We ran LDA on a (001) slab of Sc₂Y₃ (C2/c) (12.4 Å film) and found that its density of states within about 0.2 eV of the Fermi level is 2.050 states/eV per atom.
We ran HSE06 on CaLa₂Ru (C2/m) and found that its density of states within about 0.2 eV of the Fermi level is 0.580 states/eV per atom.
We ran HSE06 on Fe₂LuSi₂ (I4/mmm) and found that its density of states within about 0.2 eV of the Fermi level is 0.574 states/eV per atom.
When a slab cut parallel to the (100) plane of Al₈Cu (about 8 Å thick ({110} on the underlying cubic axes)) is calculated with LDA, the density of states within about 0.2 eV of the Fermi level is 0.355 states/eV per atom.
When a (010) slab of CoGa₄IrSc₂ (Amm2) (6.1 Å film) is calculated with BLYP, the density of states within about 0.2 eV of the Fermi level is 0.829 states/eV per atom.
We ran r2SCAN on the (010) surface of Ba2AuCu (Amm2) (9.1 Å film) (remark: doubtful) and found that its density of states within about 0.2 eV of the Fermi level is 0.820 states/eV per atom.
We ran MVS on the (100) surface of MgNiSi (P4/nmm) (9.6 Å film) and found that its density of states within about 0.2 eV of the Fermi level is 0.566 states/eV per atom.
When the (110) surface of NpS (Fm-3m) (9.6 Å film) is calculated with PBEsol, the density of states within about 0.2 eV of the Fermi level is 3.362 states/eV per atom, the spin polarisation near the Fermi level is 84.89 % and the largest spin moment on one atom is 3.590 μB.
When a (101) slab of Al₂Ru₃Ti (P4/mmm) (11.4 Å film) is calculated with HISS, the density of states within about 0.2 eV of the Fermi level is 0.330 states/eV per atom.
When BNbV (I4/mmm) is calculated with r2SCAN, the density of states within about 0.2 eV of the Fermi level is 0.442 states/eV per atom.
When NiPt₃ (Pmmm) is calculated with PBEsol+SOC, the density of states within about 0.2 eV of the Fermi level is 1.778 states/eV per atom, the largest spin moment on one atom is 0.512 μB and the largest orbital moment on one atom, in size is 0.056 μB.
When a (100) slab of C₂CaRhRu (I-4m2) (3.7 Å film) is calculated with r2SCAN+SOC, the density of states within about 0.2 eV of the Fermi level is 0.311 states/eV per atom.